Calculated properties

Calculations on Au2InBi (P4/mmm) with DFT (PBEsol) yield a volume of 23.8 A^3/atom. With DFT-LDA, we obtain for Li3NbS3Se (R3m) a volume of 26.3 A^3/atom. Calculations on Ti3Mo2C2N3 (R3m) (at 16 GPa) with DFT (PBEsol) yield a volume of 9.3 A^3/atom. Calculations on IrAu3 (Pm-3m) with DFT-LDA yield a volume of 15.8 A^3/atom. Calculations on CaGaSbS (R3m) with DFT (PBEsol) yield a volume of 30.1 A^3/atom. Calculations on ScPdNiGa (P6_3mc) with PET-OMat-S (machine-learned potential) yield a volume of 16.0 A^3/atom. With PBEsol+D3, we obtain for MgGa2SSe3 (P1) (-1% uniaxial strain along [001]) a volume of 23.4 A^3/atom. Calculations on Sr3Mg2Bi4 (C2/m) with DFT (PBEsol) yield a volume of 32.6 A^3/atom. With r2SCAN meta-GGA, we obtain for MnFe2In3 (P4/mmm) (remark: not the ground state; doubtful: it relaxed to a cell whose proportions differ from the given one's by over 8%) a volume of 17.3 A^3/atom. With MACE-MPA-0 (machine-learned potential), we obtain for Li2CdGeS3Te (Cm) a volume of 24.1 A^3/atom. With r2SCAN meta-GGA, we obtain for LaPtAlGe (Cmcm) (-1% uniaxial strain along [010]) a volume of 21.0 A^3/atom. With DFT (PBEsol), we obtain for Pt4Cu3 (R3) (-0.5% uniaxial strain along [1-100]) a volume of 13.5 A^3/atom.